We ran r2SCAN+rVV10 on PtSnSe4 (C2/m) (at T = 300 K) and found that its κ_L along a is 2.6 W m-1 K-1, its b-direction phonon thermal conductivity k_ph is 25 W m-1 K-1 and its lattice thermal conductivity along the c axis is 22 W m-1 K-1.

When SrBeF4 (P21/c) (at 300 K) is calculated with r2SCAN meta-GGA, the frequency at 50% cumulative lattice thermal conductivity for 100 nm grains is 55 cm-1 and the frequency at 90% cumulative lattice thermal conductivity for 100 nm grains is 253 cm-1.

When RbCr5Se8 (C2/m) (at 300 K) is calculated with r2SCAN meta-GGA, the frequency at 50% cumulative lattice thermal conductivity for 100 nm grains is 79 cm-1 and the frequency at 90% cumulative lattice thermal conductivity for 100 nm grains is 155 cm-1.

When Ba2ZnGe2OS6 (P-421m) (at 300 K) is calculated with r2SCAN meta-GGA, the κ_L along a is 2.1 W m-1 K-1, the b-direction phonon thermal conductivity k_ph is 2.1 W m-1 K-1 and the lattice thermal conductivity along the c axis is 1.9 W m-1 K-1.

When W3MoSe2S6 (P-6m2) is calculated with r2SCAN+rVV10 and r2SCAN (remark: signs depend on the cell's orientation), the piezoelectric matrix element d22 (strain-charge form) is -0.2 pC/N.

We ran HSE06 hybrid DFT on Ba2Mg2B2TeO10 (Cmce) and found that its clamped-ion dielectric permittivity ε(∞) is 3.15, its RI is 1.77, its birefringence is 0.046, its reflectivity below the band gap is 0.078 and its electronic contribution to the polarizability is 20.8 Å³ per formula unit.

We ran r2SCAN+SOC on electrons in the conduction band of alpha-zinc metaphosphate and found that its Seebeck coefficient S at T = 300 K and doping concentration 1e+18 cm⁻³ is -397 μV/K, its Seebeck coefficient S at T = 300 K and doping concentration 1e+19 cm⁻³ is -207 μV/K and its Seebeck coefficient S at T = 300 K and doping concentration 1e+20 cm⁻³ is -65 μV/K.

We ran HSE06+SOC on p-type conduction in In2SiF6 (Fmmm) and found that its maximum power factor divided by relaxation time at 300 K is 7.0 ×10¹⁰ W/(m K² s), its maximum power factor divided by relaxation time at 600 K is 17 ×10¹⁰ W/(m K² s) and its maximum power factor divided by relaxation time at 900 K is 28 ×10¹⁰ W/(m K² s).

We ran r2SCAN+rVV10 and r2SCAN on titanium disulfide (TiS2) (P63mc) and found that its single-crystal elastic constant C11 is 154 GPa, its single-crystal elastic constant C12 is 32.2 GPa, its single-crystal elastic constant C13 is 9.9 GPa, its single-crystal elastic constant C33 is 39.8 GPa and its single-crystal elastic constant C44 is 7.5 GPa.

We ran r2SCAN+SOC on p-type conduction in In2P2O7 (P21/c) (remark: The holes are so heavy that they may hop rather than move in bands, which the calculation assumes) and found that its Seebeck coefficient S at T = 600 K and doping concentration 1e+18 cm⁻³ is 771 μV/K, its Seebeck coefficient S at T = 600 K and doping concentration 1e+19 cm⁻³ is 572 μV/K, its Seebeck coefficient S at T = 600 K and doping concentration 1e+20 cm⁻³ is 374 μV/K and its Seebeck coefficient S at T = 600 K and doping concentration 1e+21 cm⁻³ is 178 μV/K.

We ran r2SCAN meta-GGA on CuZn3InS5 (P1) and found that its cell volume per atom is 20 Å³/atom.

When Li2EuGeS4 (I-42m) is calculated with r2SCAN meta-GGA, the mean on-site interatomic force constant (IFC) for Li is 44 N/m, the mean on-site interatomic force constant (IFC) for Eu is 62 N/m, the mean on-site interatomic force constant (IFC) for Ge is 274 N/m and the mean on-site interatomic force constant (IFC) for S is 123 N/m.

We ran r2SCAN+rVV10 on BaSrMgSb2 (Cmc21) (at T = 300 K) and found that its 100 × F_cubic/F_harmonic at classical thermal displacements is 19, its percent of heat-carrying phonon scattering due to four-phonon processes is 9 and its percentage of lattice thermal conductivity from wave-like tunnelling is 4.

We ran r2SCAN+rVV10 on PdB2S4O16 (P-1) and found that its formation energy is -1.5 eV/atom.

When Y3Rh3Ga8 (Immm) is calculated with r2SCAN meta-GGA, the maximum phonon energy is 32 meV.

We ran r2SCAN+rVV10 and r2SCAN on Ag2In2Te3S (C2) and found that its maximum thickness-shear electromechanical coupling coefficient k² is 1.5 %, its maximum effective transverse piezoelectric coefficient e_31,f is 0.24 C/m2 and its max. energy harvesting FoM is 0.6 GPa.